DFT results

formula, symmetry, system, functional, remark, result
hexagonal La2O3, -, "substitutional N impurity at the O site, at the 1a Wyckoff position with 6 La + 6 O neighbours, average distance 2.94 Å", r2SCAN, the spin is unsure; this charge state isn't settled, μ_N in the PAW sphere at defect charge state q = +3 0.88 μ_B; μ_N in the PAW sphere at defect charge state q = +2 0.48 μ_B; μ_N in the PAW sphere at defect charge state q = 0 0.55 μ_B
CaF2, Fm-3m, N on F's site, r2SCAN, the spin is unsure, μ_N in the PAW sphere at defect charge state q = +3 0.60 μ_B; μ_N in the PAW sphere at defect charge state q = +1 0.60 μ_B; μ_N in the PAW sphere at defect charge state q = 0 1.18 μ_B; μ_N in the PAW sphere at defect charge state q = -1 0.56 μ_B